First-principles data

According to PBEsol, InAs (indium arsenide) (No. 216) ([211] tensile deformation with full transverse and shear relaxation) (remark: the same calculation in r2SCAN missed its lab check) has an ideal tensile strength (first maximum of the true stress) of 10.2 GPa.
At the HSE06 on r2SCAN geometries level, In2O3 (indium oxide) (No. 206) (bixbyite (Ia-3), pulled along [111], other stress components allowed to relax) (remark: the same calculation in r2SCAN missed its lab check; earlier instabilities weren't tested) shows an estimated ideal tensile strength σ_ideal at the r2SCAN peak-stress strain of 13.8 GPa.
At the HSE06 on r2SCAN geometries level, CuI (copper(I) iodide) (No. 216) ([110] tensile deformation with full transverse and shear relaxation) (remark: the same calculation in r2SCAN missed its lab check; in r2SCAN an instability sets in before the peak) shows an estimated ideal tensile strength σ_ideal at the r2SCAN peak-stress strain of 4.57 GPa.
At the PBEsol level, the Σ5 (310)[001] symmetric tilt grain boundary in bcc Mo (uniaxial tensile strain along the GB normal, no Poisson contraction, 0 K, 52-site bicrystal, narrowest width 5.2 Å, GB separation 13 Å, cutoff energy 520 eV) (remark: not checked against measurements; usually a few % past an instability) shows a theoretical tensile strength from the maximum of the normal stress–strain curve of 31.3 GPa.
At the RPBE level, NbN (Fm-3m) (in tension along [210], other stresses relaxed) (remark: the same calculation in r2SCAN missed its lab check; in r2SCAN the structure is unstable, or nearly so, even before it's strained; earlier instabilities weren't tested) shows an ideal tensile strength (first maximum of the true stress) of 14.4 GPa.
At the HSE06 on r2SCAN geometries level, SiC (silicon carbide) (No. 216) ([221] tensile deformation with full transverse and shear relaxation) (remark: the same calculation in r2SCAN missed its lab check) shows an estimated ideal tensile strength σ_ideal at the r2SCAN peak-stress strain of 52.4 GPa.
According to HSE06 on r2SCAN geometries, GaN (gallium nitride) (No. 216) ([111] tensile deformation with full transverse and shear relaxation) (remark: the same calculation in r2SCAN missed its lab check) has an estimated ideal tensile strength σ_ideal at the r2SCAN peak-stress strain of 35.0 GPa.
According to PBEsol, an ordered alloy with tin at a site fraction x = 1/8 on the indium sublattice of InP (indium phosphide) (No. 216) (In7SnP8 (F-43m), uncharged cell, stretched in the [111] direction with all other strains free to relax) (remark: not checked against measurements; earlier instabilities weren't tested) has an ideal tensile strength (first maximum of the true stress) of 11.4 GPa, an ε_eng at peak tensile stress of 18.4 % and a Δσ_ideal/σ_ideal(pure host) of -9.0 %.
According to r2SCAN, the Σ9 (221) symmetric tilt grain boundary about the [1-10] axis in fcc Au (uniaxial tensile strain along the GB normal, no Poisson contraction, 0 K, 76-site bicrystal, narrowest width 5.8 Å, GB separation 13 Å, cutoff energy 450 eV) (remark: not checked against measurements; usually a few % past an instability) has a theoretical tensile strength from the maximum of the normal stress–strain curve of 8.3 GPa.
At the RPBE level, an ordered alloy with Mg on 1 of 16 Ru sites in Ru (P63/mmc) (neutral Ru15Mg cell of symmetry P-6m2, in tension along [0001], other stresses relaxed) (remark: not checked against measurements; earlier instabilities weren't tested; the pure host has one before its peak) shows an ideal tensile strength (first maximum of the true stress) of 27.7 GPa, an ε_eng at peak tensile stress of 15 % and a Δσ_ideal/σ_ideal(pure host) of -30.3 %.
According to RPBE, a perfect crystal of fluorite CoSi2 (loaded normal to the (111) plane at 0 K, laterally constrained and unsheared, in its minimal cell (no slip allowed)) (remark: not checked against measurements) has a theoretical tensile strength from the maximum of the normal stress–strain curve of 31.6 GPa.
According to PBEsol, AlTi2C (No. 194) (MAX structure, stretched along [0001] with every other stress component held at zero) (remark: the same calculation in r2SCAN missed its lab check) has an ideal tensile strength (first maximum of the true stress) of 26.7 GPa.